Within AM05, ZnPtSr in P63/mmc, hexagonal (remark: without LO-TO splitting) is found to have a maximum zone-center phonon frequency (no LO-TO splitting) of 196 1/cm. A neutral Bi interstitial in Na2LaBiTe4 in P2/m (32-atom cell) was studied in DD-r2SCANH (remark: doubtful), where its calculated largest eigenvalue gap in the neighborhood of the Fermi level equals 0.767 eV. Within HSE12, a (110)-oriented film of In3Zr5 (~8 Å thick ({101} of the parent tetragonal lattice)) is found to have a mean density of states in a window of roughly ±0.2 eV centred on EF of 0.712 states/eV per atom. Within PET-OMat-S (machine-learned potential), Zn substituting for Cu in Pd6CuAs in C2/m (1 in 4) is found to have a substitution energy of -0.69 eV. Within BLYP, Mg substituting for In in LaCuIn in P31m (1 in 9) (remark: doubtful: it includes the strain energy of another functional's geometry) is found to have a substitution energy of 0.18 eV. The (0 0 1) face of NiCo2 in I41/amd, tetragonal (t_film = 10.3 Å) was studied in r2SCAN+rVV10 (remark: doubtful), where its spin polarization P close to the Fermi level equals -58.17 %. A nanosheet of Sb2Te5 in C2/m, monoclinic (3 layers thick) was studied in HISS+SOC, where its calculated bandgap equals 0.73 eV. A neutral Hf vacancy in HfNi2As2 in P-3m1 (30-atom cell) was studied in DFT-r2SCAN, where its mean density of states in a window of roughly ±0.4 eV centred on EF equals 0.589 states/eV per atom. Within MS-B86bl, Pd2LaCaP2 in C2/m, monoclinic is found to have a mean density of states in a window of roughly ±0.4 eV centred on EF of 0.265 states/eV per atom. Within DFT-r2SCAN, Ga3AlNPAs2 in Cm, monoclinic is found to have a transverse wave speed cT in a polycrystalline solid of 3.486 km s⁻¹ and a Debye temperature ΘD from the average sound velocity of 434.2 K. Within DFT-HSE06, ScZrRuIn in P4mm is found to have a calculated E_LUMO − E_HOMO of 0.058 eV. Re substituting for W (ReW) in WO3 in Pm-3m, cubic (1 out of 8) was studied in DFT-PBEsol (remark: doubtful), where its net spin magnetisation per cell equals 0.330 μ_B and its highest spin moment of any atom equals 0.055 μ_B. A (11-20)-oriented film of NiCo2Si3 (t_film ≈ 8 Å, surface ∥ parent {110}_cubic, outermost Co → Ir) was studied in DFT-r2SCAN, where its workfunction equals 4.76 eV. The (10-11) face of SnTi2O6 in P-31m, trigonal (t_film = 12.4 Å) was studied in DFT-PBEsol, where its electron affinity (EA) equals 5.07 eV. Within PBEsol+DMFT, Rh2MgSi in Cmcm, orthorhombic is found to have a calculated bandgap of 0.00 eV. The (010) surface of La4GeP2 in Cmcm (13.7 Å film) was studied in DFT-r2SCAN, where its surface energy γ equals 1.13 J/m². NbNi2 in Cmcm was studied in DFT-HSE06 (remark: doubtful: it includes the strain energy of another functional's geometry), where its ΔHf equals -0.22 eV per atom. Within DFT-HSE06, neutral N at an interstitial site (N_i) in RhLa2Si3 in P6/mmm, hexagonal (24-atom cell, chemical potentials of the pure elements) (remark: doubtful: it includes the strain energy of another functional's geometry) is found to have a ΔEf of 0.17 eV. In substituting for Si in Zr2Si2TeSe in P4mm (1 in 8) was studied in r2SCAN+rVV10, where its substitution energy equals 1.29 eV. The (11-20) face of GaAgAu2Sc4 in R-3m, rhombohedral (t_film = 4.7 Å) was studied in DFT-PBEsol, where its mean density of states in a window of roughly ±0.2 eV centred on EF equals 0.925 states/eV per atom. Within PBEsol+SOC, χ-Co3W is found to have a mean density of states in a window of roughly ±0.4 eV centred on EF of 0.884 states/eV per atom, a highest spin moment of any atom of 0.347 μ_B and a maximum absolute local orbital moment of 0.013 μ_B. Neutral F at an interstitial site (F_i) in Fe2CdO4 in I41/amd, tetragonal (supercell of 28 atoms) was studied in WC (remark: doubtful: the moment doesn't fit the electron count, so bands are partly filled on this k-mesh), where its calculated E_LUMO − E_HOMO equals 0.000 eV. The (0 0 1) face of InK4Br5 in I4/m, tetragonal (t_film = 13.1 Å) was studied in HISS, where its calculated Eg (direct) equals 4.566 eV. Within DFT-r2SCAN, Sn substituting for vanadium (Sn_V) in V2Ca3O8 in C2/m, monoclinic (1 out of 8) is found to have a net spin magnetisation per cell of 1 μ_B and a highest spin moment of any atom of 0.768 μ_B.